DFT results

One Cl2 molecule in amorphous SiO2 (at one cell's lowest site, centred 3.34 Å from the nearest atom of the undisturbed glass, closest contact Cl to O 2.79 Å, at rest) was studied in r²SCAN+rVV10 (remark: a learned potential made the glass), where its highest harmonic vibrational wavenumber of the guest in the rigid glass equals 540 cm⁻¹, its harmonic vibrational frequency of the guest's 2nd highest mode with the glass atoms frozen equals 90 cm⁻¹, its 3rd highest harmonic vibrational wavenumber of the guest in the rigid glass equals 80 cm⁻¹, its 4th highest harmonic vibrational wavenumber of the guest in the rigid glass equals 60 cm⁻¹ and its 5th highest harmonic vibrational wavenumber of the guest in the rigid glass equals 40 cm⁻¹.
One He atom in methylated silica glass (SiCOH) with three Si atoms for every two methyl groups (simulation cell Si$_{27}$C$_{18}$O$_{45}$H$_{54}$) (most stable site in a single supercell, center 2.76 Å from the nearest unperturbed host atom, shortest guest–host distance d(He–H) = 2.78 Å, static) was studied in r²SCAN+rVV10 (remark: the glass is a bond-switching model), where its highest harmonic vibrational wavenumber of the guest in the rigid glass equals 90 cm⁻¹, its harmonic vibrational frequency of the guest's 2nd highest mode with the glass atoms frozen equals 70 cm⁻¹ and its 3rd highest harmonic vibrational wavenumber of the guest in the rigid glass equals 60 cm⁻¹.